Relaxed structures from a DFT study of the reaction H2* → 2 H* on Al/Ni-terminated NiAl(110) precovered with 4.3 N(CH3)2 per nm²

They can include metastable forms and reference structures, such as a clean host or a free molecule. Learned potentials proposed many of the starting structures, and made any amorphous part.

A slab (Al32C8H24N4Ni32), relaxed in rev-vdW-DF2 with the first 32 atoms held:
100
Lattice="9.9787 0 0 -3.3262 9.408 0 0 0 22.5" pbc="T T F"
Ni 0 0 6
Al 2.495 0 6
Ni 4.989 0 6
Al 7.484 0 6
Al -0.832 2.352 6
Ni 1.663 2.352 6
Al 4.158 2.352 6
Ni 6.652 2.352 6
Ni -1.663 4.704 6
Al 0.832 4.704 6
Ni 3.326 4.704 6
Al 5.821 4.704 6
Al -2.495 7.056 6
Ni 0 7.056 6
Al 2.495 7.056 6
Ni 4.989 7.056 6
Al 0.832 1.176 8.037
Ni 3.326 1.176 8.037
Al 5.821 1.176 8.037
Ni 8.316 1.176 8.037
Ni 0 3.528 8.037
Al 2.495 3.528 8.037
Ni 4.989 3.528 8.037
Al 7.484 3.528 8.037
Al -0.832 5.88 8.037
Ni 1.663 5.88 8.037
Al 4.158 5.88 8.037
Ni 6.653 5.88 8.037
Ni -1.663 8.232 8.037
Al 0.832 8.232 8.037
Ni 3.326 8.232 8.037
Al 5.821 8.232 8.037
Ni 0.048 0.045 10.008
Al 2.511 0.017 10.025
Al 7.512 0.025 9.997
Al 4.125 2.331 10.003
Al -0.836 2.364 10.015
Ni 8.264 4.696 10.008
Ni 6.611 2.332 10.052
Ni 1.636 2.35 10.053
Al 0.831 4.728 10.063
Ni 3.31 4.734 10.102
Al 5.802 4.705 10.074
Ni 4.963 7.021 10.067
Al 7.46 7.042 10.052
Ni 0.015 7.095 10.077
Al 2.467 7.053 10.097
Ni 1.701 9.405 10.148
Ni 3.318 1.167 11.944
Ni 8.365 1.193 11.914
Ni 4.942 3.38 11.884
Ni -0.018 3.502 11.925
Ni -1.634 8.276 11.9
Ni 3.45 8.309 11.878
Al -0.899 5.841 12.005
Al 5.894 8.302 11.992
Al 2.473 3.517 12.132
Al 7.509 3.482 12.09
Ni 6.645 5.82 12.094
Ni 1.647 5.861 12.124
Al 4.155 5.89 12.245
Al 0.799 8.249 12.322
Al 5.862 1.15 12.52
Al 0.856 1.183 12.587
N 5.385 5.833 13.777
N 1.219 7.049 13.815
H 5.121 3.719 13.979
H 3.188 7.818 14.042
H -0.792 6.445 14.26
H 5.547 7.922 14.26
N 5.846 1.168 14.382
N 0.828 1.275 14.447
H 0.124 3.255 14.521
H 7.942 1.04 14.562
H 3.756 1.356 14.55
C 5.384 4.604 14.587
C 2.412 7.301 14.635
C 0.195 6.549 14.746
C 5.672 6.924 14.717
H -1.811 8.722 14.714
H 6.378 4.417 15.036
H 2.829 6.353 15.02
H 6.708 6.852 15.09
C 7.042 1.133 15.194
C 4.654 1.293 15.188
C 0.495 2.464 15.197
H 0.481 5.565 15.159
C 1.202 0.184 15.314
H 4.641 4.684 15.406
H 2.162 7.946 15.498
H 4.99 6.882 15.588
H 0.061 7.258 15.585
H 1.376 2.867 15.744
H 7.148 2.056 15.805
H 4.681 2.199 15.833
H 7.033 0.282 15.911
H 4.527 0.43 15.877
H 2.043 0.458 15.985
H -0.293 2.265 15.953
H -2.966 9.283 15.971
